Calculated properties

aqueous acid–base equilibrium [As(C2O4)(OH)(H2O)] ⇌ H⁺ + [As(C2O4)(OH)2]⁻, ligand, in any protonation state: oxalate
functional: r2SCAN-D4/SMD//B3LYP-D4 with 12 explicit outer waters
remark: the same calculation in ωB97M-V/SMD missed its lab check; the method's mean absolute error on like measurements is 2.6 log units
−log Ka at 25 °C: -4.1

aqueous acid–base equilibrium [SnCl2(H2O)] ⇌ H⁺ + [SnCl2(OH)]⁻
functional: PBE0-D3(BJ)/SMD//B3LYP-D4 with no outer waters and a literature proton hydration energy
remark: the same calculation in ωB97M-V/SMD missed its lab check; the method's mean absolute error on like measurements is 4.1 log units
−log Ka at 25 °C: 5.2

acid dissociation [Ca(SO4)(H2O)7] ⇌ [Ca(SO4)(OH)(H2O)5]⁻ + H2O + H⁺ in aqueous solution, ligand, in any protonation state: sulfate
functional: r2SCAN-D4/SMD//B3LYP-D4 with no outer waters and a literature proton hydration energy
remark: the same calculation in ωB97M-V/SMD missed its lab check; the method's mean absolute error on like measurements is 4.0 log units
−log Ka at 25 °C: 14.8

aqueous acid–base equilibrium [Sc(C6H5O7)(H2O)4] ⇌ H⁺ + [Sc(C6H5O7)(OH)(H2O)3]⁻, ligand, in any protonation state: citrate
functional: LC-ωPBE-D3(BJ)/SMD//B3LYP-D4 with no outer waters and a literature proton hydration energy
remark: the same calculation in ωB97M-V/SMD missed its lab check; the method's mean absolute error on like measurements is 4.1 log units
−log Ka at 25 °C: 10.3

the aqueous equilibrium [B(H3SiO4)(OH)2] + H2O ⇌ [B(H3SiO4)(OH)3]⁻ + H⁺, ligand, in any protonation state: silicate
functional: r2SCAN-D4/SMD//B3LYP-D4 with no outer waters and a literature proton hydration energy
remark: the same calculation in ωB97M-V/SMD missed its lab check; the method's mean absolute error on like measurements is 4.0 log units
−log Ka at 25 °C: 10.2

aqueous deprotonation reaction [Cd(CH2N5)(H2O)5]⁺ → [Cd(CH2N5)(OH)(H2O)4] + H⁺, ligand, in any protonation state: 5-aminotetrazolate
functional: DLPNO-CCSD(T)/CBS//B3LYP-D4 plus ωB97M-V/SMD solvation with no outer waters and a literature proton hydration energy
remark: the same calculation in ωB97M-V/SMD missed its lab check; the method's mean absolute error on like measurements is 4.4 log units
−log Ka at 25 °C: 10.4

dissociation of aqueous [Au(NO3)(H2O)3]²⁺ into [Au(NO3)(OH)(H2O)2]⁺ and H⁺, ligand, in any protonation state: nitrate
functional: ωB97M-V/SMD//B3LYP-D4 with 12 explicit outer waters plus a DLPNO-CCSD(T) correction found without them
remark: the same calculation in ωB97M-V/SMD missed its lab check; the method's mean absolute error on like measurements is 1.9 log units
−log Ka at 25 °C: -3.6

aqueous hydrolysis step [TeO(C2O4)(OH)3]⁻ + H2O → [TeO(C2O4)(OH)4]²⁻ + H⁺, ligand, in any protonation state: oxalate
functional: ωB97M-V/SMD//B3LYP-D4 with 12 explicit outer waters plus a DLPNO-CCSD(T) correction found without them
remark: the same calculation in ωB97M-V/SMD missed its lab check; the method's mean absolute error on like measurements is 1.9 log units
−log Ka at 25 °C: 6.8

dissociation of aqueous [Hf(C3H2O4)(H2O)6]²⁺ into [Hf(C3H2O4)(OH)(H2O)5]⁺ and H⁺, ligand, in any protonation state: malonate
functional: ωB97M-V/C-PCM//B3LYP-D4 with no outer waters and a literature proton hydration energy
remark: the same calculation in ωB97M-V/SMD missed its lab check
−log Ka at 25 °C: -8.8

aqueous acid–base equilibrium [Sn(SO4)(H2O)3] ⇌ H⁺ + [Sn(SO4)(OH)(H2O)2]⁻, ligand, in any protonation state: sulfate
functional: DLPNO-CCSD(T)/CBS//B3LYP-D4 plus ωB97M-V/SMD solvation with no outer waters and a literature proton hydration energy
remark: the same calculation in ωB97M-V/SMD missed its lab check; the method's mean absolute error on like measurements is 4.4 log units
−log Ka at 25 °C: 4.6

aqueous equilibrium [Ce(C2H4O2)(OH)(H2O)7]³⁺ ⇌ [Ce(C2H3O2)(OH)(H2O)5]²⁺ + 2 H2O + H⁺, ligand, in any protonation state: acetate
functional: ωB97M-V/SMD//B3LYP-D4 with 12 explicit outer waters
remark: this method missed its lab check; the method's mean absolute error on like measurements is 1.6 log units
−log Ka at 25 °C: -0.1
ΔrG° at 25 °C: -0.8 kJ/mol

[Pd(C2HO4)(H2O)3]⁺ = [Pd(C2O4)(H2O)2] + H2O + H⁺ (aqueous), ligand, in any protonation state: oxalate
functional: r2SCAN-D4/SMD//B3LYP-D4 with 12 explicit outer waters
remark: the same calculation in ωB97M-V/SMD missed its lab check; the method's mean absolute error on like measurements is 2.6 log units
−log Ka at 25 °C: -4.7

the aqueous equilibrium [CeF5(H2O)2]⁻ ⇌ [CeF5(OH)]²⁻ + H2O + H⁺
functional: r2SCAN-D4/SMD//B3LYP-D4 with no outer waters and a literature proton hydration energy
remark: the same calculation in ωB97M-V/SMD missed its lab check; the method's mean absolute error on like measurements is 4.0 log units
−log Ka at 25 °C: 9.2

formation of [Bi(CH3N5)(OH)2(H2O)3]⁺(aq) from [Bi(CH3N5)(OH)(H2O)5]²⁺(aq) with release of H⁺ and H2O into solution, ligand, in any protonation state: 5-aminotetrazolate
functional: PBE0-D3(BJ)/SMD//B3LYP-D4 with no outer waters and a literature proton hydration energy
remark: the same calculation in ωB97M-V/SMD missed its lab check; the method's mean absolute error on like measurements is 4.1 log units
−log Ka at 25 °C: 1.6

[La(C2O4)(H2O)7]⁺ = [La(C2O4)(OH)(H2O)5] + H2O + H⁺ (aqueous), ligand, in any protonation state: oxalate
functional: ωB97M-V/C-PCM//B3LYP-D4 with no outer waters and a literature proton hydration energy
remark: the same calculation in ωB97M-V/SMD missed its lab check
−log Ka at 25 °C: 11.9

aqueous deprotonation reaction [Pt(NO3)(H2O)3]⁺ → [Pt(NO3)(OH)(H2O)2] + H⁺, ligand, in any protonation state: nitrate
functional: ωB97M-V/SMD//B3LYP-D4 with 12 explicit outer waters plus a DLPNO-CCSD(T) correction found without them
remark: the same calculation in ωB97M-V/SMD missed its lab check; the method's mean absolute error on like measurements is 1.9 log units
−log Ka at 25 °C: 0.7